Computed values

r²SCAN gives Mn6IrPt in #187 (+1.5% biaxial strain parallel to (0001)) (remark: doubtful: it includes the strain energy of another functional's geometry) a strain energy per atom of 18.03 meV atom⁻¹.

r²SCAN gives a sheet of GST-124 (+3% in-plane biaxial strain) a strain energy per atom of 13.81 meV atom⁻¹ and an average in-plane stress (tensile positive) of 3.152 N/m.

SevenNet-0 (machine-learned potential) predicts that In3Ga2AlN6 in #8 (ε_[001] = +1%, uniaxial) has a strain energy per atom of 0.710 meV atom⁻¹ and a σ_uniaxial (tensile > 0) of 1.680 GPa.

GGA-PBEsol predicts that SnPb2S3 in #71 (+3% biaxial strain parallel to (001)) has a strain energy per atom of 13.92 meV atom⁻¹ and a half-trace of the in-plane stress tensor (compression negative) of 2.898 GPa.